m-zirconium dioxide, Cl_O, 3-fold Zr-coordinated O site, mean distance 2.09 Å, total magnetic moment 1 μB for q = +2 and 0 μB for q = +1 by DD-r²SCAN (remark: one charge is never the lowest (negative U); the host itself traps this carrier about as well) -> (2+/+) level relative to the valence band maximum 0.81 eV, (2+/+) level's depth below the conduction band minimum 5.20 eV
trigonal tellurium (P3_121), Bi_Te by r²SCAN+rVV10 with HSE06 band edges + a hydrogenic model with r²SCAN's band mass (remark: an unsure finite-size correction; spin-orbit coupling matters here, and is left out; this method missed its lab check) -> acceptor ionization energy (0/-) 0.00 eV, (0/-) level's depth below the conduction band minimum 0.61 eV
ferroelectric LiNbO3 (R3c), Sr on Nb's site by r²SCAN with HSE06 band edges (remark: the host's gap is unsure; the carriers probably lie mostly on the host's atoms) -> (3+/+) level relative to the valence band maximum 1.42 eV, (3+/+) level's depth below the conduction band minimum 3.62 eV, (+/-) level relative to the valence band maximum 1.65 eV, (+/-) level's depth below the conduction band minimum 3.38 eV, (-/3-) level relative to the valence band maximum 1.89 eV, (-/3-) level's depth below the conduction band minimum 3.14 eV
cubic diamond (carbon), Be_C-Sn_C, ground-state configuration in each charge state by r2SCAN meta-GGA -> (+/0) level relative to the valence band maximum 0.15 eV, shift per unit pressure of the (+1/0) defect level measured from the valence band edge, ET − EV 2 meV/GPa, rate of change with pressure of EC − ET for the (+1/0) level 3 meV/GPa
ordered Mg0.125Zn0.875Se (F-43m), Pt_Zn, ordered alloy, Wyckoff position 4b, coordinated by 4 Se at an average distance of 2.47 Å by DD-RSH-CAM (remark: spin-orbit coupling matters here, and is left out; less sure for a partly filled d or f shell; a charge may not be stable) -> (-/2-) level relative to the valence band maximum 3.02 eV, (-/2-) level's depth below the conduction band minimum 0.18 eV
zinc-blende ZnSe (F-43m), Fe on Zn's site, in its lowest form at each charge by DD-r²SCAN (remark: not checked against measurements) -> (+/0) level relative to the valence band maximum 0.58 eV, shift per unit pressure of the (+1/0) defect level measured from the valence band edge, ET − EV -12 meV/GPa, rate of change with pressure of EC − ET for the (+1/0) level 82 meV/GPa [experimental value: ZnSe (F-43m): defect level above the valence band = 1.1 eV (for Fe, donor (0/+), substitutional on cation site)]
argutite (germania), Os_Ge, total magnetic moment 3 μB for q = +1 and 2 μB for q = 0 by HSE06 hybrid DFT (remark: the spin is unsure) -> (+/0) level relative to the valence band maximum 1.69 eV, donor ionization energy (+/0) 2.08 eV
Te on S's site beside a vacancy of S across the layer in free-standing monolayer 2H-WS2 by rev-vdW-DF2 (remark: such values missed their lab check) -> acceptor ionization energy (0/-) 1.77 eV, (0/-) level's depth below the conduction band minimum 0.10 eV, vacuum-referenced (0/-1) charge transition level -4.16 eV
rhombohedral yttrium oxyfluoride, Sr_Y by HSE06 hybrid DFT (remark: the host's gap may be too narrow; not checked against measurements) -> (2+/+) level relative to the valence band maximum 0.64 eV, (2+/+) level's depth below the conduction band minimum 6.00 eV, (+/-) level relative to the valence band maximum 1.31 eV, (+/-) level's depth below the conduction band minimum 5.33 eV
InAl3P4 (P-43m), Na on In's site, an ordered alloy by HSE06 hybrid DFT (remark: the host's gap may be too narrow) -> (+/0) level relative to the valence band maximum 0.25 eV, donor ionization energy (+/0) 2.15 eV, acceptor ionization energy (0/-) 0.68 eV, (0/-) level's depth below the conduction band minimum 1.72 eV, (-/2-) level relative to the valence band maximum 1.09 eV, (-/2-) level's depth below the conduction band minimum 1.31 eV
Al7BN8 (Cm), Re_Al, ordered alloy, Wyckoff position 4b, coordinated by 4 N at an average distance of 1.90 Å by HSE06 hybrid DFT (remark: spin-orbit coupling matters here, and is left out; less sure for a partly filled d or f shell; a charge may not be stable; the carriers may be the host's own; the host's gap may be too narrow) -> (2-/3-) level relative to the valence band maximum 4.95 eV, (2-/3-) level's depth below the conduction band minimum 0.09 eV
ordered Ga0.875Al0.125As (F-43m), W_i, alloy with ordered site occupancies by r²SCAN with HSE06 band edges (remark: a lower state may be missing; spin-orbit coupling matters here, and is left out; less sure for a partly filled d or f shell) -> (2+/+) level relative to the valence band maximum 0.38 eV, (2+/+) level's depth below the conduction band minimum 1.11 eV, (+/0) level relative to the valence band maximum 0.84 eV, donor ionization energy (+/0) 0.65 eV
α-quartz silica, P_Si-V_Si, total spin moment of 1 μB in the -2 charge state and 0 μB in the -3 charge state, with a metastable structure in the -3 charge state by r2SCAN meta-GGA (remark: one charge is never the lowest (negative U); an unsure charge correction; this method missed its lab check) -> (2-/3-) level relative to the valence band maximum 4.55 eV, (2-/3-) level's depth below the conduction band minimum 2.06 eV
an adatom of Al on free-standing monolayer SnS (puckered) by r²SCAN+rVV10 (remark: one charge is never the lowest in HSE06 (negative U); such values missed their lab check) -> (+/0) level relative to the valence band maximum 1.33 eV, donor ionization energy (+/0) 0.54 eV, vacuum-referenced (+1/0) charge transition level -3.63 eV, acceptor ionization energy (0/-) 1.41 eV, (0/-) level's depth below the conduction band minimum 0.46 eV, vacuum-referenced (0/-1) charge transition level -3.54 eV
scandium atom replacing selenium in a free-standing 2H-WSe2 monolayer by r²SCAN+rVV10 with spin–orbit coupling (remark: such values missed their lab check) -> (+/0) level relative to the valence band maximum 0.00 eV, donor ionization energy (+/0) 1.41 eV, vacuum-referenced (+1/0) charge transition level -5.09 eV, acceptor ionization energy (0/-) 1.06 eV, (0/-) level's depth below the conduction band minimum 0.35 eV, vacuum-referenced (0/-1) charge transition level -4.03 eV
substrate-free 1L-BiOCl with one adsorbed Au atom by r²SCAN+rVV10 (remark: the same atoms are lower as another defect; such values missed their lab check) -> (+/-) level relative to the valence band maximum 2.72 eV, (+/-) level's depth below the conduction band minimum 0.48 eV, vacuum-referenced (+1/-1) charge transition level -4.99 eV
Al4Sb3As (P-43m), interstitial H, an ordered alloy by DD-RSH-CAM (remark: a lower state may be missing; spin-orbit coupling matters here, and is left out; this method missed its lab check) -> (+/-) level relative to the valence band maximum 0.63 eV, (+/-) level's depth below the conduction band minimum 0.84 eV
beta-Si3N4 (P63/m), interstitial O next to interstitial O, net spin 1 μB at charge -1 and 0 μB at charge -2 by r2SCAN meta-GGA (remark: this method missed its lab check) -> (-/2-) level relative to the valence band maximum 1.97 eV, (-/2-) level's depth below the conduction band minimum 3.01 eV
paraguanajuatite (bismuth(III) selenide), Na_i by r²SCAN+rVV10 with HSE06 band edges + a hydrogenic model with r²SCAN's band mass (remark: a lower state may be missing; spin-orbit coupling matters here, and is left out; this method missed its lab check) -> (+/0) level relative to the valence band maximum 0.81 eV, donor ionization energy (+/0) 0.00 eV
MgZnO2 (Pmc21), Co on Zn's site, an ordered alloy by DD-RSH-CAM (remark: less sure for a partly filled d or f shell; a charge may not be stable; the host's gap may be too wide; this method missed its lab check) -> (2+/+) level relative to the valence band maximum 0.05 eV, (2+/+) level's depth below the conduction band minimum 5.68 eV
added gallium atom in amorphous SiOₓ at x = 1.75, lowest-energy site per supercell, averaged over supercells by DD-PBE0 on r²SCAN geometries (remark: not checked against measurements; the glass is a bond-switching model; a charge between them is left out, as it didn't stay on the guest) -> (3+/+) level relative to the valence band maximum 1.68 eV
substitutional Fe on the Zr site in freestanding 1T-ZrS2 monolayer by r²SCAN+rVV10 with spin–orbit coupling (remark: such values missed their lab check) -> (+/-) level relative to the valence band maximum 0.32 eV, (+/-) level's depth below the conduction band minimum 1.18 eV, vacuum-referenced (+1/-1) charge transition level -6.44 eV
bixbyite indium(III) oxide (Ia-3), Te_O, total spin moment of 1 μB in the +3 charge state and 0 μB in the +2 charge state, with a metastable structure in the +2 charge state by r2SCAN meta-GGA (remark: it has rearranged away from the named sites; one charge is never the lowest (negative U); this method missed its lab check) -> (3+/2+) level relative to the valence band maximum 1.05 eV, (3+/2+) level's depth below the conduction band minimum 0.62 eV
ordered Ga0.75Al0.25P (P-43m), Ni_Ga, alloy with ordered site occupancies by r²SCAN with HSE06 band edges (remark: less sure for a partly filled d or f shell; this method missed its lab check) -> acceptor ionization energy (0/-) 0.88 eV, (0/-) level's depth below the conduction band minimum 1.41 eV, (-/2-) level relative to the valence band maximum 1.63 eV, (-/2-) level's depth below the conduction band minimum 0.66 eV
cubic dysprosia, Ce_Dy, site 8a, first coordination shell 6 × O, average site–O distance 2.28 Å by DD-RSH-CAM (remark: less sure for a partly filled d or f shell; the host's gap may be too wide; not checked against measurements) -> (+/0) level relative to the valence band maximum 4.21 eV, donor ionization energy (+/0) 2.51 eV, acceptor ionization energy (0/-) 6.31 eV, (0/-) level's depth below the conduction band minimum 0.42 eV
tetragonal PbTiO3 (P4mm), Er on Pb's site by r²SCAN with HSE06 band edges + a polaron self-interaction correction (remark: the host's gap is unsure; this method missed its lab check; 4f levels left out) -> (+/0) level relative to the valence band maximum 2.96 eV, donor ionization energy (+/0) 0.09 eV
O interstitial in amorphous In-Ga-Zn-O (In:Ga:Zn = 5:1:6), site that relaxes to a peroxide ion in charge state 0, with one O bonded to two Zn at 1.97 and 1.99 Å and the second O to two In at 2.15 and 2.24 Å by HSE06 hybrid DFT (remark: a learned potential made the glass; not checked against measurements, and a related check on crystals missed; one site in one model; includes a lasting rearrangement of the glass) -> (0/2-) level relative to the valence band maximum 1.61 eV
rhombohedral BaTiO3 (R3m), Rh on Ba's site by r²SCAN with HSE06 band edges (remark: less sure for a partly filled d or f shell; the host's gap is unsure) -> (3+/2+) level relative to the valence band maximum 0.64 eV, (3+/2+) level's depth below the conduction band minimum 3.32 eV, (2+/+) level relative to the valence band maximum 1.06 eV, (2+/+) level's depth below the conduction band minimum 2.90 eV
monoclinic hafnia (P2_1/c), In_Hf-S_O, ground-state configuration in each charge state by r2SCAN meta-GGA (remark: not checked against measurements) -> (+/-) level relative to the valence band maximum 1.39 eV, shift per unit pressure of the (+1/-1) defect level measured from the valence band edge, ET − EV -1 meV/GPa, rate of change with pressure of EC − ET for the (+1/-1) level 7 meV/GPa
cubic scandia, Br_O by HSE06 hybrid DFT (remark: an unsure finite-size correction; the carriers may be the host's own; a charge may not be stable; the host's gap may be too narrow; this method missed its lab check) -> (5+/3+) level relative to the valence band maximum 0.52 eV, (5+/3+) level's depth below the conduction band minimum 5.20 eV
α-Ga2O3 (R-3c), interstitial Mn by r²SCAN with HSE06 band edges (remark: a lower state may be missing; less sure for a partly filled d or f shell; the host's gap may be too narrow) -> (2+/+) level relative to the valence band maximum 4.27 eV, (2+/+) level's depth below the conduction band minimum 0.37 eV
interstitially incorporated Y in H-containing amorphous SiBCN (8% H), lowest-energy site per supercell, averaged over supercells by DD-PBE0 on r²SCAN geometries (remark: not checked against measurements; the glass is a bond-switching model; the guest binds to a flaw of the glass in some cells; a charge between them is left out, as it didn't stay on the guest) -> (3+/+) level relative to the valence band maximum 1.18 eV